First-principles data

| Compound | Space group | Functional | Result |
|---|---|---|---|
| Ag3Te2Se | Immm, No. 71 | r²SCAN | number of electrons in occupied 4d states per Ag atom 9.8; occupied Ag 4d band center relative to the Fermi level -4.39 eV; number of electrons in occupied 5s states per Te atom 1.9; occupied Te 5s band center relative to the Fermi level -11.41 eV; number of electrons in occupied 5p states per Te atom 4.5; occupied Te 5p band center relative to the Fermi level -2.85 eV |
| Fe2Pd8Au | C2/m | r²SCAN | elastic stiffness constant C44 80.2 GPa; elastic stiffness constant C55 39.9 GPa; elastic stiffness constant C66 81.7 GPa; elastic stiffness constant C15 -15.8 GPa; elastic stiffness constant C25 4.7 GPa; elastic stiffness constant C35 15.7 GPa |
| Pd2La2Ge | C2/c, No. 15 | r²SCAN | principal EFG component V_zz at the La site 8.03 ×10²¹ V/m²; electric field gradient asymmetry η at the lanthanum nucleus 0.67; La quadrupolar coupling constant C_Q (absolute value) 40.0 MHz; highest zero-field quadrupole resonance frequency of the La nuclei 8.17 MHz; principal EFG component V_zz at the Pd site 22.2 ×10²¹ V/m²; electric field gradient asymmetry η at the palladium nucleus 0.11 |
| PtMg2BaSi | I4mm, No. 107 | r²SCAN | C_abs/V of a small sphere in water (400–700 nm) 18 μm²/μm³; C_abs/V of a small sphere in water (700–1350 nm) 5.0 μm²/μm³ |
| HfKCsSe3 | C2/c, No. 15 | r2SCAN+rVV10 | electron m* at 10° relative to [10−1] 0.92 m₀; electron m* at 6° relative to [101] 2.3 m₀; m_e* along b 2.5 m₀ |
| GaCa2GeP | P21/m, No. 11 | r2SCAN+rVV10 | average Bader volume of Ca 15.0 Å^3; average Bader volume of Ga 22.3 Å^3; average Bader volume of Ge 38.0 Å^3; average Bader volume of P 32.7 Å^3 |
| Co2Fe3SbP6O24 | P1, No. 1 | HSE | theoretical smallest direct band-gap energy E_g,dir 3.91 eV; theoretical E_g^SOC 3.79 eV |
| SnTi4SbN2 | P-6m2, No. 187 | r²SCAN | principal EFG component V_zz at the N site -0.43 ×10²¹ V/m²; electric field gradient asymmetry η at the nitrogen nucleus 0.00; N quadrupolar coupling constant C_Q (absolute value) 0.212 MHz; highest zero-field quadrupole resonance frequency of the N nuclei 0.159 MHz |